Computed values

Calculations on an ordered monolayer of the thiol C10H5F17S (R-SH → RS* + H*, R = 1H,1H,2H,2H-perfluorodecyl, H* on a surface anion) on uncoated beta-Ga2O3(010) (Γ = 2.91 molecules nm⁻², 2/cell) with rev-vdW-DF2 (remark: this kind of calculation missed its lab check; such tilts were far too large) yield an average inclination of the tails to the substrate normal of 44.5 degrees. Calculations on the reaction Ir(MeCp)(cod)* → Ir(cyclo[C(CH2)CHCHCHCH])(cod)* + H* on Ir(211) precovered with 7.7 O per nm² (1.82 nm² cell, cod: 1,5-cyclooctadiene) with rev-vdW-DF2 yield a length of the breaking C-H bond in the transition state of 1.51 Å, an absolute value of the transition-state imaginary frequency, frozen slab of 901 1/cm, a transition-state net Bader charge of the adsorbate of 0.60 e and an E_ZPE(TS) − E_ZPE(IS) of -0.11 eV. With LAK on r2SCAN geometries, we obtain for a Zn atom (bonded to 4 O; 2.83 Å from the defect) at an O vacancy (charge +2; the missing O was bonded to 3 In and 1 Zn; nearest metals In at 2.3 Å, In at 2.3 Å, In at 2.4 Å, Zn at 2.8 Å and Zn at 3.3 Å) in amorphous multicomponent oxide with In, Ga and Zn cations in a mole ratio of 2:1:3 (remark: such values missed their lab check; a learned potential made the glass) a C_Q(⁶⁷Zn) of 27.9 MHz. Calculations on a Cd–Si defect pair (Cd_Ga–Si_Ga) in zinc-blende GaP (most stable geometry for each charge state) with HSE06 (remark: not checked against measurements) yield a ΔE_f (q = 0) at a hydrostatic volume change ΔV/V_0 = -1.5% of 37 meV, a ΔE_f (q = 0) at a hydrostatic volume change ΔV/V_0 = +1.5% of -37 meV, a formation energy relative to the unstrained crystal at -2% biaxial strain in the (001) plane, most stable orientation, defect charge 0 of 43 meV, a formation energy relative to the unstrained crystal at +2% biaxial strain in the (001) plane, most stable orientation, defect charge 0 of -76 meV, a formation energy at -1% strain under [110] uniaxial stress relative to the unstrained crystal, charge state 0, energetically most favourable orientation of 10 meV and a formation energy at +1% strain under [110] uniaxial stress relative to the unstrained crystal, charge state 0, energetically most favourable orientation of -20 meV. With GGA-PBEsol, we obtain for a single W adatom at a B step (with a triangular microfacet) of Zr(0001) (remark: the same calculation in r2SCAN+rVV10 missed its lab check on barriers; the adatom is metastable, as it's lower once it enters or rearranges the surface; it may sink or react before it hops) a terrace hopping barrier, upper terrace of 0.269 eV, a hop barrier for an adatom attached at the step's foot, moving along the step of 0.247 eV, a hopping barrier for interlayer transport down the step, measured from the upper-edge site of 2.247 eV, an E_ES (hopping), descent saddle relative to terrace saddle of 0.449 eV, a step-down diffusion barrier via atomic exchange, relative to the upper-edge site of 0.090 eV and an Ehrlich–Schwoebel barrier for exchange (step-descent saddle energy minus terrace saddle energy) of -1.708 eV. With r²SCAN, we obtain for C migration along the Σ5 (310)[001] symmetric tilt grain boundary in fcc Au (remark: this method missed its lab check) an activation enthalpy of diffusion in the [001] direction, including any defect formation enthalpy of 0.56 eV, an activation enthalpy of diffusion in the [1-30] direction, including any defect formation enthalpy of 0.64 eV, an activation energy difference relative to bulk diffusion, along the easiest direction of 0.04 eV and a Q_gb − Q_v + E_seg (minimum over directions, E_seg < 0 for segregation) of -0.84 eV. Calculations on a lone In adatom at a square-microfaceted A step on Cu(111) with transition-state theory on RPBE with r2SCAN+rVV10's prefactor (remark: the same calculation in r2SCAN+rVV10 missed its lab check on barriers) yield a k_edge per path for hopping along the step foot (T = 25 °C) of 2.7e+10 s⁻¹ and a k_edge per path for hopping along the step foot (T = 100 °C) of 6.2e+10 s⁻¹. Calculations on the homogeneous gas reaction in which Pt(CH3)2 oxidatively adds H2S to afford PtH(CH3)2(SH) with r2SCAN-D4//ωB97X-D3(BJ) (remark: the same calculation in ωB97M-V missed its lab check on activation energies) yield an activation enthalpy ΔH‡ at 298 K for the singlet pathway from isolated reactants of -61.1 kJ/mol.